crystal; symmetry; case; method; remark; result
monoclinic (P21/c) Hf0.5Zr0.5O2 with Mg on 6.25% of the cation sites and W on 6.25% of the cation sites; -; stress-free, one quasi-random Hf14Zr14Mg2W2O64 cell; r²SCAN; not checked against measurements; mean optical dielectric constant 4.77
a-InGaZnO (In:Ga:Zn = 3:2:1); -; "O atom (bonded to 3 In and 1 Ga; 2.88 Å from the defect) at an O vacancy holding two H (charge 0; as two H on metals; the missing O was bonded to 1 In and 2 Ga; nearest metals Ga at 2.1 Å, In at 2.1 Å, Ga at 2.4 Å, Ga at 3.2 Å and In at 3.7 Å)"; r²SCAN; "not checked against measurements; a learned potential made the glass; with the core hole its sign may differ"; "initial-state O 1s core-level binding energy shift relative to the O average in the defect-free film 0.58 eV; O 1s binding energy shift in the initial-state approximation, relative to the same atom without the defect 0.00 eV"
non-crystalline In-Zn oxide of metal composition In:Zn = 2:1; -; In atom (bonded to 4 O at 2.03 to 2.14 Å), pristine structure from quench run 5; r²SCAN with semicore states; "such values missed their lab check, which had only other elements; a learned potential made the glass; the sign means little, as η is near 1"; ¹¹⁵In NQCC (C_Q) 421 MHz
polar orthorhombic HfO2 (space group Pca2_1) with 6.25% of the cations replaced by Al and 3.12% of the anions replaced by H; -; fully relaxed, single Hf30Al2O62H2 SQS; LDA; not checked against measurements; "K_VRH 220 GPa; arithmetic mean of the Voigt and Reuss shear moduli 111 GPa"
otherwise H-covered Si(001)-2×1; -; band of the rock of GeH3 bonded to Ge (2 modes per cell) at the reacting site after the step GeH4(g) → GeH3* + H* (at the two atoms of one dimer (bare Si and bare Ge)), 2.4 nm² cell; r²SCAN+rVV10; "not checked against measurements; the product may have lower forms"; per-cell infrared absorption intensity for light polarized normal to the surface 1.2 km/mol
additional Br atom in a-Ti35Si22N43; -; in one cell, at the most stable site, with nearby atoms Ti 2.57, Ti 2.61, Ti 2.70, Ti 2.73, N 2.76, Ti 2.87, N 2.92 Å away, without zero-point energy; r²SCAN; "not checked against measurements; the glass itself settled at a site, which makes this unsure; a most stable site has a host atom moved to another place, and a lower one may have been missed; a learned potential made the glass"; solution energy per atom at the most stable site relative to Br2 gas -0.38 eV
In on Hf's site near the interface of amorphous HfO2 on amorphous InGaZnO4; -; 2.1 Å into the amorphous HfO2 from interface 1, at a site bonded to 7 O; TASK; "one site in one model; involves a charge at which the stack's own anions bond to each other; the same calculation in HSE06 missed its lab check"; thermodynamic charge-state transition energy (+1/-1) measured from the valence band top of amorphous InGaZnO4 0.57 eV
Al(N(CH3)2)3 adsorbed on Al-terminated θ-CuAl2(001) precovered with 2.2 dmap per nm²; -; 1.83 nm² cell, dmap: 1-dimethylamino-2-propoxide; rev-vdW-DF2; the layer rearranges into a higher form than its reference, and a lower one may exist; "work function shift upon adsorption 0.20 eV; harmonic ν_max of the adsorbate 3069 cm-1"
V_O filled by one H in amorphous In-Sb-O, In:Sb = 5:1; -; averaged over sites; DD-PBE0; "a learned potential made the glass; not checked against measurements; some of its traps are shallow in r2SCAN, and may ionise in a larger cell"; "transition level (-1/+1) below E_c -0.50 eV; trap depth below E_C of the (+1/-1) level, after any downhill migration hop in each charge state -0.84 eV"
amorphous In-Ga-Zn oxide (In:Ga:Zn = 1:3:2); -; "O atom (bonded to 1 Ga and 3 Zn; to 2 Ga and 1 Zn without the defect; 3.41 Å from the defect) at interstitial H (charge +1; as a hydroxyl; nearest metals Ga at 2.3 Å, Zn at 2.4 Å, Zn at 2.4 Å, Ga at 2.7 Å and Zn at 2.7 Å)"; LAK on r²SCAN geometries; "such values missed their lab check; a learned potential made the glass; the sign means little, as η is near 1"; ¹⁷O QCC (C_Q) 1.94 MHz
3C-carborundum; F-43m; Pt interstitial, q = +2, n_def = 1 × 10²⁰ cm⁻³, no scattering by free carriers; r²SCAN + T-matrix and Boltzmann transport; "this method missed its lab check on dopants that give free carriers; the defect's scattering is probably a little low; may not be converged in the phonon mesh"; "200 K lattice thermal conductivity 151 W/m-K; 400 K lattice thermal conductivity 114 W/m-K; 600 K lattice thermal conductivity 90.7 W/m-K"
rhombohedral barium metatitanate; -; Au incorporated on the Ba sublattice, optimal growth conditions for doping, Au at 0 eV and Ba at -5.79 eV on a chemical-potential scale where the pure elements are 0; r²SCAN with HSE06 band edges; not checked against measurements; "defect formation energy at the valence band maximum (q = +3) 0.38 eV; defect formation energy at the valence band maximum (q = +2) 0.73 eV; defect formation energy at the valence band maximum (q = +1) 1.10 eV; defect formation energy at the valence band maximum (q = 0) 3.47 eV; defect formation energy at the valence band maximum (q = -1) 4.92 eV; defect formation energy E^f for a mid-gap Fermi level 2.94 eV"
HfSiO4; I41/amd; P on Si's site next to a vacancy of Si, charge 0, C1 symmetry, atom: the defect's P, with 4 O as neighbours; r²SCAN; -; "Einstein frequency along the stiffest axis (all other atoms fixed) 809 cm-1; single-atom vibrational frequency along the axis of intermediate stiffness with all other atoms frozen 720 cm-1; Einstein-oscillator wavenumber ν̃_E for one atom vibrating along its axis of smallest force constant in an otherwise rigid lattice 691 cm-1"
a-InGaZnO (In:Ga:Zn = 1:2:1); -; "O atom (bonded to 2 Ga and 2 Zn; 2.97 Å from the defect) at interstitial H (charge -1; as H on metal; nearest metals Ga at 1.6 Å, Zn at 2.2 Å, Zn at 2.6 Å, Ga at 3.1 Å and Ga at 3.2 Å)"; r²SCAN; "such values missed their lab check; a learned potential made the glass; usually not the lowest form at this charge; includes a lasting rearrangement of the glass"; "¹⁷O QCC (C_Q) 1.57 MHz; electric field gradient asymmetry parameter 0.49"
Ge vacancy near the SiO2/relaxed Si0.25Ge0.75(001) interface; -; distance into Si0.25Ge0.75 from interface 2: 9.0 Å, first coordination shell of 3 Ge and 1 Si; TASK; "one site in one model; shallow levels aren't counted; a nearby site is lower; a lower state of another sort isn't counted"; "q(E_F = E_VBM), Si0.25Ge0.75 0.00 e; thermodynamically stable charge state at E_F = E_CBM in Si0.25Ge0.75 -2 e"
reactant complex of the gas-phase protolysis Ni(tmeda)Cl2 + H2O2 → Ni(tmeda)(OOH)Cl + HCl; -; "triplet; tmeda: tetramethylethylenediamine"; ωB97M-V//ωB97X-D3(BJ); not checked against measurements; relative enthalpy at 298 K (vs. separated reactants) -72.4 kJ mol⁻¹
Al(C2H5)2(hfac) adsorbed on Al/Cu-terminated η2-CuAl(001) (axes b < c < a); -; hfac: hexafluoroacetylacetonate; r²SCAN+rVV10//rev-vdW-DF2; the same calculation in rev-vdW-DF2 missed its lab check on binding energies; "harmonic free energy of adsorption at 10 Pa and 200 °C -1.54 eV; harmonic free energy of adsorption at 10 Pa and 300 °C -1.21 eV; harmonic free energy of adsorption at 10 Pa and 400 °C -0.88 eV"
amorphous In-Ga-Zn oxide (In:Ga:Zn = 2:1:1); -; "O atom (bonded to 3 In and 1 Ga; 3.12 Å from the defect) at two interstitial H from a split H2 (charge 0; as one H on metal and a hydroxyl; the metals nearest to either H are In at 1.7 Å, Zn at 2.5 Å, Ga at 2.6 Å, In at 2.6 Å and Ga at 3.0 Å)"; LAK on r²SCAN geometries; "such values missed their lab check; a learned potential made the glass; the structure isn't a minimum in HSE06"; ¹⁷O QCC (C_Q) 2.71 MHz
SiHCH3 on the Mo/Si-terminated (110) surface of tetragonal MoSi2; -; -; rev-vdW-DF2; -; "minimum Si(ads)-Si(surf) bond distance 2.28 Å; minimum adsorbate–surface Si–Mo distance 2.62 Å; minimum adsorbate–surface H–Mo distance 1.83 Å; internal C-H bond length of the adsorbate 1.10 Å; internal C-Si bond length of the adsorbate 1.88 Å; internal Si-H bond length of the adsorbate 1.81 Å"
PH* → H* + P* on Co/Si-terminated CoSi2(110); -; -; r²SCAN+rVV10//rev-vdW-DF2; the same calculation in rev-vdW-DF2 missed its lab check; transition-state energy relative to the adsorbed reactant 0.33 eV
TiC; Fm-3m; interstitial Rh; PBEsol on r²SCAN geometries; "not checked against measurements; it pushes an atom of C off its site"; Rh defect formation energy (reference: elemental bulk Rh) 6.78 eV
gas-phase oxygen transfer Cu(acac) + N2O → CuO(acac) + N2; -; acac: acetylacetonate; r²SCAN-D4 on a saddle from the learned potential OrbMol-v2; "not checked against measurements; DFT didn't confirm this saddle; a far lower saddle may exist"; electronic energy of the singlet transition state relative to the separated reactants 75.1 kJ mol⁻¹
gaseous Bi(SH)3; -; name: tris(sulfanyl)bismuth; binary-encounter-Bethe (BEB) theory on Hartree-Fock orbitals with an ωB97M-V threshold; this method missed its lab check; maximum of the total ionization cross section σ_ion(E) for electron collisions 16.6 Å²
(0001) face of β-Si3N4 bearing 6.0 NH2 and 6.0 NH per 100 Å²; -; "reaction N-SiH2(NHtBu)* + N → N-SiH(NHtBu)* + NH (hydrogen abstraction by a radical; following N-H* + SiH2(NHtBu)2 → N-SiH2(NHtBu)* + tBuNH2; the grafted Si is bonded to one NH of the surface), cell area 1.50 nm²"; r²SCAN+rVV10; charges from the smooth valence density; "Bader charge on the reacting Si atom in the transition state 2.45 e; Bader charge on the reacting H atom in the transition state -0.04 e; Bader charge on the reacting N atom in the transition state -0.27 e"
reaction of RuCl4 with HI to form RuCl3I and HCl in the gas phase; -; -; r²SCAN-D4 on a saddle from the learned potential OrbMol-v2; "not checked against measurements; DFT didn't confirm this saddle; a ground state's spin is unsure"; electronic energy of the singlet transition state relative to the separated reactants 27.6 kJ mol⁻¹
copper (Cu); Fm-3m; randomly placed Ti atoms on Cu sites, 5.8 defects per 100 lattice sites; GGA-PBEsol; -; "ρ 8.97 g/cc; volumetric strain with respect to the ideal crystal with an equal number of sites (error bar of at least 0.5 percentage points) 2.9 %"
diffusion of Ir along the fcc Rh Σ5 (310)[001] symmetric tilt GB; -; -; r²SCAN; "this method missed its lab check; may depend on the cell's width"; "Q ∥ [1-30] (incl. any defect formation) 1.64 eV; activation energy in the easiest direction minus the bulk value -2.53 eV; Q_gb,min − Q_bulk + E_seg -2.57 eV"
an As vacancy near the interface of pseudomorphic In0.5Ga0.5As on InP(001); -; 9.6 Å into the In0.5Ga0.5As from interface 2, at a site bonded to 2 Ga + 2 In; HSE06; "one site in one model; this method missed its lab check"; isotropic Ga-69 hyperfine coupling constant of the atom with the largest spin density, charge state 0 1970.1 MHz
(001)-(2×1) surface of Ge, clean away from the reaction site; -; "reaction SnH2* → SnH* + H* (decomposition of an adsorbed fragment; the group's H moves to a surface Ge atom that is bonded to its site) bridging neighbouring atoms of two dimers in one row (Ge and Ge), 2.56 nm² supercell"; r²SCAN+rVV10; the surface rearranged as it relaxed; zero-point energy correction to the activation energy -0.06 eV
subsurface H interstitial in Mo(100); -; 12 H adatoms per cell (15.1 nm⁻²), the most weakly bound one moved to its preferred subsurface site no deeper than 2.15 Å while the rest remain adsorbed; rev-vdW-DF2; -; "vertical offset of H above the highest atoms of the clean substrate -0.71 Å; shortest H–Mo distance 1.83 Å; distance d(H–H) to the nearest H 1.90 Å; r(H···H) to the closest other H in the layer 1.90 Å; net charge on hydrogen (Bader partitioning) -0.47 e"
alpha-aluminum(III) oxide; R-3c; Ga incorporated on the Al sublattice paired with a Cu interstitial, charge +2, spin 1/2, about C1 symmetry, nucleus: O with 4 Al at 1.90 to 2.10 Å and 1 Cu at 2.00 Å, 2.0 Å from the atom with the most spin; r²SCAN on HSE06 geometries; in a test radical the isotropic part was over 25% off the all-electron value; "isotropic hyperfine interaction with the oxygen-17 nucleus -17.4 MHz; ¹⁷O anisotropic hfi parameter (A∥ − a)/2 -9.33 MHz"
near-interface V_Ga at the Al2O3/In0.5Ga0.5As(001) interface, As-terminated; -; interface 1, upper (001) surface of In0.5Ga0.5As, As-terminated, adjoining Al2O3: site 5.4 Å within In0.5Ga0.5As, bonded to 4 As; r²SCAN; "one site in one model; one charge is only metastable; the defect moves or rebonds away from this site; not converged with the cell's size; the same calculation in HSE06 missed its lab check"; thermodynamic charge transition level ε(+1/0) referenced to the In0.5Ga0.5As valence band maximum 0.57 eV